Calculated properties

1. Mg2YSi2 in P4/mmm, under biaxial strain of +0.8% in the (001) plane: DFT (PBEsol) lowest optical-branch frequency at the BZ center (negative for an imaginary mode) 142.2 cm-1
2. LaAg2HgSi in I4mm: DFT (r2SCAN) lowest optical-branch frequency at the BZ center (negative for an imaginary mode) 44.30 cm-1
3. Y2SiMoO8 in I-4, at the lattice parameters of Y2GeMoO8: DFT (PBEsol) lowest optical-branch frequency at the BZ center (negative for an imaginary mode) 90.65 cm-1
4. LuZrZn6 in P-6m2: MACE-MPA-0 (machine-learned potential) lowest optical-branch frequency at the BZ center (negative for an imaginary mode) 41.74 cm-1
5. Zr2P2O in C2/m, under biaxial strain of -2% in the (100) plane: PET-MAD-S 1.6 (machine-learned potential) lowest optical-branch frequency at the BZ center (negative for an imaginary mode) 101.2 cm-1
6. RuO4 in I-42m, pressure: 3 GPa: vdW-DF3-opt2 lowest optical-branch frequency at the BZ center (negative for an imaginary mode) 136.9 cm-1
7. LiZrSe2 in P-3m1, -1.5% uniaxial strain along [0001]: HSEsol lowest optical-branch frequency at the BZ center (negative for an imaginary mode) 152.1 cm-1
8. K4NiSb2S8 in P-1, at the lattice parameters of K4NiP2S8: DFT (PBEsol) lowest optical-branch frequency at the BZ center (negative for an imaginary mode) 33.01 cm-1
9. HfCo3 in Pm-3m, at the lattice parameters of HfIr3: PET-OMat-S (machine-learned potential) lowest optical-branch frequency at the BZ center (negative for an imaginary mode) 28.32 cm-1
10. Ti3InN in Pm-3m, +3% [001] uniaxial strain: DFT (LDA) lowest optical-branch frequency at the BZ center (negative for an imaginary mode) 166.9 cm-1
11. PtAg3 in Pm-3m, +2% [001] uniaxial strain: HISS lowest optical-branch frequency at the BZ center (negative for an imaginary mode) 108.8 cm-1
12. Mg3CdS4 in Cmmm: DFT (PBEsol) lowest optical-branch frequency at the BZ center (negative for an imaginary mode) 84.42 cm-1, average κ_L at 300 K 4.925 W/(m·K), directionally averaged lattice thermal conductivity at 300 K without isotope scattering 4.980 W/(m·K)
13. K2LiI2Br in Immm: DFT (PBEsol) lowest optical-branch frequency at the BZ center (negative for an imaginary mode) -135.3 cm-1, one-third of the trace of the high-frequency dielectric tensor 3.112, isotropically averaged refractive index n(λ → ∞) 1.764
14. KGeO6I in P312, -1.2% [1-100] uniaxial strain: r²SCAN+D3(BJ) lowest optical-branch frequency at the BZ center (negative for an imaginary mode) 114.5 cm-1, one-third of the trace of the high-frequency dielectric tensor 2.908, isotropically averaged refractive index n(λ → ∞) 1.705
15. TaPd in P4/nmm, +1.5% biaxial strain in the (001) plane: hybrid DFT (HSE06) lowest optical-branch frequency at the BZ center (negative for an imaginary mode) 135.8 cm-1
16. Au2InGaTe4 in I-42m: DFT (PBEsol) lowest optical-branch frequency at the BZ center (negative for an imaginary mode) 19.10 cm-1
17. NaAuCdSiS2Se2 in P1, at the lattice parameters of NaAgCdSiS2Se2: DFT (PBEsol) lowest optical-branch frequency at the BZ center (negative for an imaginary mode) 32.85 cm-1, one-third of the trace of the high-frequency dielectric tensor 6.760, isotropically averaged refractive index n(λ → ∞) 2.600
18. L12 HfPt3 in Pm-3m, -2.25% biaxial strain in the (001) plane, other dimensions held: SG4 lowest optical-branch frequency at the BZ center (negative for an imaginary mode) 128.0 cm-1
19. ScRhTe in F-43m, +2.25% biaxial strain in the (001) plane: hybrid DFT (HSE06) lowest optical-branch frequency at the BZ center (negative for an imaginary mode) 161.1 cm-1
20. Ga2AlNP2 in I-4m2: DFT (PBEsol) lowest optical-branch frequency at the BZ center (negative for an imaginary mode) 105.9 cm-1
21. MgB2SeS3 in Cm, +2.25% biaxial strain in the (100) plane: DFT (PBEsol) lowest optical-branch frequency at the BZ center (negative for an imaginary mode) 72.06 cm-1
22. Fe2CoNiPd4P4 in I-42m, shear strain of +6.75% between the [100] and [001] directions: DFT (PBEsol) lowest optical-branch frequency at the BZ center (negative for an imaginary mode) 67.52 cm-1
23. Ag5Sn in R32, under biaxial strain of +3.6% in the (10-10) plane: DFT (r2SCAN) lowest optical-branch frequency at the BZ center (negative for an imaginary mode) 44.46 cm-1
24. L12 MnNi3 in Pm-3m, -1% [001] uniaxial strain: HISS (remark: doubtful: the run may have ended in a false, metastable or unconverged electronic or spin state) lowest optical-branch frequency at the BZ center (negative for an imaginary mode) 205.7 cm-1